Calculated properties

At the r2SCAN with half a core hole level, an O atom (of a hydroxyl; neighbours Ga at 1.86 Å (which has 4 O), Ga at 2.04 Å (5 O); H at 1.007 Å; 1.01 Å from the defect) at interstitial H (charge +1; as a hydroxyl; nearest metals Ga at 2.3 Å, Ga at 2.5 Å, Zn at 2.6 Å, Ga at 2.6 Å and Zn at 3.1 Å) in amorphous Ga-Zn oxide (Ga:Zn = 5:1) (1 eV broadening, energy scale calibrated to ZnO's measured peak) (remark: not checked against measurements; a learned potential made the glass) shows a peak cross-section of the O K-edge absorption (1st of 3 peaks) of 1.08 Mb, a peak cross-section of the O K-edge absorption (2nd of 3 peaks) of 1.42 Mb and a peak cross-section of the O K-edge absorption (3rd of 3 peaks) of 0.84 Mb.

According to r2SCAN meta-GGA, an O atom (bonded to 3 In and 1 Zn; 2.59 Å from the defect) at an O vacancy holding one H (charge -1; as H on metal; the missing O was bonded to 2 In, 1 Ga and 1 Zn; nearest metals Zn at 2.0 Å, Ga at 2.1 Å, In at 2.3 Å, In at 2.5 Å and In at 3.2 Å) in amorphous In-Ga-Zn oxide (In:Ga:Zn = 3:1:1) (remark: not checked against measurements; a learned potential made the glass; it may ionize in a larger cell; metals trap two of the electrons, and in HSE06 such forms are almost never as stable as charge +1; without the cell's charged background, about 0.2 eV higher per unit of positive charge; with the core hole its sign may differ) has an initial-state O 1s binding-energy shift (relative to its element's mean in the defect-free film) of -0.11 eV and an initial-state O 1s binding-energy shift (relative to the same atom without the defect) of -0.22 eV.

According to RPBE ΔSCF on r2SCAN+rVV10 geometries, an I atom (in I3Ti; bonded to Ti, and to 3 Mo of the surface; one of 3 alike) of reacted TiI4 (split into I3Ti (on Mo) and I (on Mo)) on adsorbate-free Mo (110) facet (adsorbate coverage of 0.89 per nm²) (remark: its lab check passed, but had no case like this; other products may be lower) has a core-level I 3d5/2 binding energy (from the Fermi level, calibrated to one measured line) of 620.51 eV.

According to ωB97M-V/SMD//B3LYP-D4 with 12 explicit outer waters, the reaction [Ce(C3H3O4)(OH)(H2O)6]²⁺ + C3H2O4²⁻ ⇌ [Ce(C3H2O4)2(H2O)4] + 3 H2O in aqueous solution (ligand, in any protonation state: malonate) (remark: this method missed its lab check; the method's mean absolute error on like measurements is 2.5 log units) has a log10 of the binding constant at 25 °C of 10.0 and a standard Gibbs energy of reaction at 25 °C of -57.3 kJ/mol.

According to DD-PBE0 on HSE06 geometries, a defect pair of substitutional Ge on the Zr site and an interstitial F atom in baddeleyite (zirconium oxide) (charge 0, spin 1/2, about C1 symmetry, nucleus: Zr with 8 O at 2.05 to 2.38 Å, 2.23 Å from the atom with the most spin) (remark: a lower, rearranged state exists) has a quadrupole coupling eQVzz/h of ⁹¹Zr of 26.7 MHz and a net spin on the atom (in its Voronoi cell) of -0.014 electrons.

According to PBE0-D3(BJ)//ωB97X-D3(BJ), the gas-phase dissociative electron attachment e⁻ + NbF5(NHMe2) → NbF5⁻ + HNMe2 (remark: not checked against measurements) has a thermochemical threshold energy at 0 K of -0.50 eV.

According to r2SCAN meta-GGA, an O atom (bonded to 2 In, 1 Ga and 1 Zn; 2.72 Å from the defect) at interstitial H (charge -1; as H on metal; nearest metals In at 1.9 Å, In at 2.1 Å, Ga at 2.8 Å, In at 3.0 Å and Ga at 3.0 Å) in amorphous mixed oxide of indium, gallium and zinc in the atomic proportions 1:4:1 (remark: not checked against measurements; a learned potential made the glass; usually not the lowest form at this charge; without the cell's charged background, about 0.2 eV higher per unit of positive charge; with the core hole its sign may differ) has an initial-state O 1s binding-energy shift (relative to its element's mean in the defect-free film) of 0.56 eV and an initial-state O 1s binding-energy shift (relative to the same atom without the defect) of 0.26 eV.

According to ωB97M-V//ωB97X-D3(BJ), the reactant complex of the gas-phase abstraction Ir(EtCp)(CO)2 + Cl → Ir(cyclo[C(CHCH3)CHCHCHCH])(CO)2 + HCl (spin-1/2 state) (remark: not checked against measurements) has an enthalpy at 298 K relative to the separated reactants of -141.4 kJ/mol.

According to DFT (PBEsol), the band of the O-H stretch of hydrogen-bonded OH bonded to two Hf (one mode per cell) at the reacting site before the step O-H* + InMe3 → O-InMe2* + CH4 on hydroxyl-terminated monoclinic HfO2(-111) with 2.3 terminal and 2.3 bridged OH per nm² (in-plane cell area of 1.3 nm²) has a mean length of the stretching bonds of 1.030 Å.

At the optB88-vdW//rev-vdW-DF2 level, atomic H adsorbed on Ru(10-15) precovered with 1.8 dmpd per nm² (1.69 nm² cell, dmpd: 2,4-dimethylpentadienyl) (remark: the same calculation in rev-vdW-DF2 missed its lab check on clean surfaces) shows a formation energy (against H2(g)) of -0.67 eV.

According to rev-vdW-DF2, Al(CH3)2 adsorbed on Al-terminated Al3Ti(110) precovered with 10.0 Cl per nm² (1.4 nm² cell) (remark: the surface itself rearranges; the layer rearranges into a lower form than its reference; an adsorbed state may be short-lived; may include a further rebuilding of the surface) has a Al-C bond length within the adsorbate of 1.95 Å and a C-H bond length within the adsorbate of 1.10 Å.

According to r2SCAN+rVV10, one Ar atom in amorphous Y2Si2O7 (at one cell's bottleneck, in a ring of 2 Y, 3 Si and 5 O atoms, centred 1.6 Å from the nearest atom of the undisturbed glass, closest contact Ar to O 2.55 Å) (remark: not checked against measurements; a learned potential made the glass; bonds of the glass change; a lower path may be missing) has a barrier to permeation (highest point of the easiest path through the glass, relative to the free gas) of 3.06 eV, a barrier to diffusion (highest point of the easiest path through the glass, relative to the lowest site) of 2.61 eV and a zero-point correction to the barrier to permeation of 0.03 eV.

At the rev-vdW-DF2 level, the band of the symmetric N-C stretch of CH3 bonded to N (mixed with the rock of CH3 bonded to N; Si-N stretch of N bonded to two C and Si; one mode per cell) at the reacting site after the step SiMe3(NMe2) → SiMe3* + NMe2* on bare low-quartz SiO2(0001) closed by Si-O-Si bridges (in-plane cell area of 1.4 nm²) (remark: not checked against measurements; the product may have lower forms) shows an infrared intensity (per cell, field normal to the surface) of 39 km/mol.

At the DFT (PBEsol) level, rock-salt CaO with 8 Be for Ca in 16 formula units (one quasi-random cell, stress-free, space group P1, pseudocubic axes a ≤ b ≤ c, single domain at 0 K and fixed strain) (remark: not checked against measurements; the rock-salt cell is probably only metastable; the rock-salt cell is partly reconstructed) shows a permittivity between fields of ±1 MV/cm (along c) of 12.5, a polarization induced by 1 MV/cm (along c) of 1.02 μC/cm² and an energy density stored at 1 MV/cm (along c) of 0.51 J/cm³.

At the r2SCAN+rVV10//rev-vdW-DF2 level, atomic H adsorbate on Al-terminated RuAl(100) with a preadsorbed H density of 14.9 per nm² (in-plane cell area 1.07 nm²) (remark: the same calculation in rev-vdW-DF2 missed its lab check on clean surfaces) shows a formation energy (against H2(g)) of -0.49 eV and a change in adsorption energy from the clean surface (positive if weaker) of -0.39 eV.

At the r2SCAN meta-GGA level, Hf0.5Zr0.5O2 (monoclinic, P21/c) with anion-site fractions of 3.12% N and 3.12% F (zero external stress, random alloy modelled by one Hf16Zr16O60N2F2 SQS) (remark: not checked against measurements) shows a shortest edge of the pseudocubic cell of 5.150 Å, a middle edge of the pseudocubic cell of 5.198 Å and a longest edge of the pseudocubic cell of 5.324 Å.

At the level of a mean-field microkinetic model on rev-vdW-DF2 (worse than guessing on published processes), thermal Rh ALD on a Rh(211) substrate (precursor: Rh(EtCp)(1,3-CHD), first co-reactant: O2, second co-reactant: H2) (doses: 10 Pa for 2 s then 100 Pa for 10 s then 100 Pa for 10 s, with 5 s purges, chd: 1,3-cyclohexadiene) (remark: this model missed its lab check; every site acts as a step edge in the model; the precursor already loosens a ligand as it lands; the model has no sink for the precursor's carbon, so any that stays limits growth; saturation is unsure, as dense layers rebuild the surface; no growth of Rh; that may be false, as this functional puts deposition too far uphill) shows a net Rh growth per cycle (100 °C) of 0.016 atoms/nm².

At the HSE06 (partly with r2SCAN force constants) + T-matrix and Boltzmann transport level, substitutional In on the Zn site in zinc telluride (+1 charge state, excluding phonon scattering by free carriers) (remark: the same calculation in r2SCAN missed its lab check on dopants that give free carriers; the defect's scattering is probably a little low; the change in the bonds probably reaches beyond the atoms calculated) shows a lattice thermal conductivity at 300 K (1e17 defects/cm³) of 17.9 W/(m K), a lattice thermal conductivity at 300 K (1e18 defects/cm³) of 17.9 W/(m K), a lattice thermal conductivity at 300 K (1e19 defects/cm³) of 17.7 W/(m K), a lattice thermal conductivity at 300 K (1e20 defects/cm³) of 15.9 W/(m K) and a lattice thermal conductivity at 300 K (1e21 defects/cm³) of 9.22 W/(m K).

According to r2SCAN meta-GGA, the polar Pca2₁ phase of Hf0.5Zr0.5O2 with 3.12 cat.% Mg and compensating vacancies on 1.56% of O sites (polar-phase (001) in-plane lattice, ε_∥ = +3%, this phase in its lowest-energy epitaxial orientation, single quasirandom Zr16Hf15MgO63 supercell) (remark: not checked against measurements) has a calculated band gap (counting any defect levels) of 4.24 eV.

At the r2SCAN on HSE06 geometries level, a defect pair of substitutional In on the Sn site and substitutional In on the Sn site in tetragonal rutile stannic oxide (charge -1, spin 1/2, about Cs symmetry, nucleus: Sn with 6 O at 2.01 to 2.12 Å, 2.12 Å from the atom with the most spin) (remark: the isotropic part lacks core polarization) shows an isotropic ¹¹⁹Sn hyperfine coupling a of 157 MHz and an axial ¹¹⁹Sn hyperfine coupling b (A∥ = a + 2b) of 5.81 MHz.

According to ωB97X-D3(BJ), the gas-phase SiH3F···BH3 adduct formed prior to ligand exchange to SiH4 and BH2F (S = 0) has a Si-F distance (bond that the reaction breaks) of 1.61 Å, a Si-F Mayer bond order (bond that the reaction breaks) of 1.08, a B-H distance (bond that the reaction breaks) of 1.28 Å, a B-H Mayer bond order (bond that the reaction breaks) of 0.48, a Si-H distance (bond that the reaction forms) of 1.65 Å and a Si-H Mayer bond order (bond that the reaction forms) of 0.47.

According to HSE06 hybrid DFT, substitutional Ba on the As site in alpha-arsenic(III) telluride (4i lattice site, nearest-neighbour shell of 3 Te atoms, mean separation 2.67 Å) (remark: a lower state may be missing; a charge may not be stable; not converged with the cell's size; spin-orbit coupling matters here, and is left out; this method missed its lab check) has a transition level above valence band (+1/-1) of 0.06 eV and a transition level below conduction band (+1/-1) of 0.67 eV.

At the r2SCAN with HSE06 band edges level, an interstitial Pt atom in orthorhombic silicon carbodiimide nitride (Aea2, No. 41) (remark: a lower state may be missing; spin-orbit coupling matters here, and is left out; less sure for a partly filled d or f shell; the host's gap may be too narrow) shows a transition level above valence band (0/-2) of 3.62 eV and a transition level below conduction band (0/-2) of 2.16 eV.

According to r2SCAN meta-GGA, an H atom (of a hydroxyl; nearest O at 0.994 and 1.74 Å; its O has Zn at 2.00 Å (which has 4 O), Zn at 2.00 Å (4 O), Zn at 2.20 Å (3 O)) at interstitial H (charge -1; as a hydroxyl; nearest metals Zn at 2.3 Å, Zn at 2.3 Å, Zn at 2.4 Å, Zn at 2.6 Å and Zn at 2.9 Å) in a-GaZnO (Ga:Zn = 1:5) (remark: such values missed their lab check, which had only other elements; a learned potential made the glass; it may ionize in a larger cell; metals trap two of the electrons, and in HSE06 such forms are almost never as stable as charge +1; includes a lasting rearrangement of the glass) has a quadrupole coupling C_Q of ²H of 0.206 MHz and a field-gradient asymmetry η of 0.02.